| crystal | space group | system | theory | density of states within about 0.2 eV of the Fermi energy [states/eV per atom] |
|---|---|---|---|---|
| (111)-oriented ordered W0.5Mo0.5 surface | Fd-3m | 10.9 Å film | PBEsol | 0.463 |